Within transition-state theory on HSE06-D3(BJ)//r2SCAN+rVV10, the reaction Si2H5* → SiH2* + SiH3* (decomposition of an adsorbed fragment; the group's SiH3 moves to a surface Si atom that is two bonds from its site, and its Si atom bonds to a surface Ge atom that is two bonds from its site) at the two atoms of one dimer (Si-Si2H5 and Si-H) on otherwise clean Si0.5Ge0.5(001)-(2×1) strained to the Si lattice constant (−2.0%) (periodic surface cell, 2.36 nm²) (remark: r2SCAN+rVV10 missed its lab check on barriers; a lower path may exist; one random arrangement of the alloy; the reference surface isn't in its lowest form) is found to have a log10(k/s⁻¹) from the start of the reaction path at 400 °C of -0.8, a log10(k/s⁻¹) from the start of the reaction path at 600 °C of 2.5, a log10(k/s⁻¹) from the start of the reaction path at 800 °C of 4.5 and a log10(k/s⁻¹) from the start of the reaction path at 1000 °C of 5.9.

Within RPBE//rev-vdW-DF2, the reaction Ru(hfac)2(CO)2* → Ru(CF3C(O)CC(CF3)O)(hfac)(CO)2* + H* on Ru(0001) precovered with 0.6 hfac per nm² (1.59 nm² cell, hfac: hexafluoroacetylacetonate) (remark: any barrier to entering the layer is left out) is found to have a transition-state energy referenced to the vapor-phase reactant of 2.69 eV.

An H atom (neighbours Zn at 1.75 Å (which has 3 O), In at 1.85 Å (3 O); nearest O at 2.27 and 2.63 Å) at an O vacancy with one H 2.2 Å away (charge 0; as H on metal; the missing O was bonded to 2 In and 1 Ga; the metals nearest to the vacant site are In at 1.7 Å, Ga at 1.9 Å, In at 2.9 Å, Zn at 3.2 Å and In at 3.4 Å) in a-InGaZnO (In:Ga:Zn = 3:1:1) was studied in LAK on r2SCAN geometries (remark: a learned potential made the glass; it may ionize in a larger cell; this form is never the stable one in HSE06), where its N_s↑ − N_s↓ in the atom's PAW sphere equals 0.061 electrons.

Within r2SCAN molecular dynamics, a recoiling O atom in InGaZnO4 (layered, Ga/Zn-ordered structure, axes b < a < c, bonded to 2 Ga and 2 Zn, 182-atom cell at 0 K, kicked along [0.08 1 0.03], 40° from pointing at a bonded neighbour, on a line that passes 0.6 Å from the O atom 3.2 Å ahead, one trajectory after a recoil of 17.2 eV) (remark: may be off, as a trajectory didn't conserve energy well; may depend on the k-points and the cell's size) is found to have an E_pot(t = 28.32 fs) − E_pot(perfect crystal) of 11.22 eV, an E_pot(t = 42.61 fs) − E_pot(perfect crystal) of 9.85 eV, an E_pot(t = 64.23 fs) − E_pot(perfect crystal) of 12.43 eV, an E_pot(t = 93.38 fs) − E_pot(perfect crystal) of 12.84 eV, an E_pot(t = 141.9 fs) − E_pot(perfect crystal) of 12.15 eV and an E_pot(t = 207.67 fs) − E_pot(perfect crystal) of 10.12 eV.

a shorted capacitor of wurtzite Al0.67Sc0.33N (0001) between Al(111) electrodes (8 cation planes thick, ordered alloy with zigzag chains of the rarer cation, fcc Al strained to fit the film, abrupt single-domain model, polarized from bottom to top, with one N moved from the film's outermost layer into the electrode at the top interface, one per 55 Å², neutral cell, planes counted from the interface that the polarization points away from) was studied in r2SCAN+rVV10 (remark: not checked against measurements; an electrode reconstructed), where its defect-induced band shift in cation layer 7 with respect to the Fermi level equals -0.20 eV and its defect-induced band shift in cation layer 8 with respect to the Fermi level equals -0.12 eV.

Within r2SCAN+rVV10, B-La codoped zincblende AlN with 12.5% and 12.5% of the cations replaced, respectively (0 GPa, Al36B6La6N48 quasirandom supercell, single configuration) (remark: not checked against measurements) is found to have a unit-cell edge length a of 4.450 Å.

The band of the umbrella of CH3 bonded to C (mixed with the wag of CH2 bonded to C and N; 3 modes per cell) at the reacting site after the step N-H* + Hf(NEtMe)4 → N-Hf(NEtMe)3* + HNEtMe on fully passivated Si(100)-2×1 with one NH2 on each dimer atom along one side of the row and one H on each along the other (supercell cross-section 1.2 nm²) was studied in r2SCAN+rVV10 (remark: not checked against measurements; the product may have lower forms), where its integrated IR absorption intensity per cell, polarised along the surface normal equals 9.9 km/mol.

the pre-reaction complex for MoO2Br2 + Si(NH2)(OSiH3)3 → MoO(OSi(OSiH3)3)(NH2)Br2 in the gas phase (singlet; second reactant: a molecular model of an amino group on oxide; surface modeled: silicon oxynitride) was studied in ωB97M-V//ωB97X-D3(BJ) (remark: not checked against measurements), where its enthalpy minus the summed enthalpies of the isolated reactants, all at 298 K equals -84.5 kJ/mol.